DFT results

| crystal | symmetry | functional | remark | mixing energy relative to Ba6GaBiO2 and Sr6GaBiO2 in the P4/mmm structure [meV per atom] |
|---|---|---|---|---|
| orthorhombic Ba5SrGaBiO2 | Pmm2 | r2SCAN+rVV10 | doubtful: the cell and its end members may not have kept one structure | 9.202 |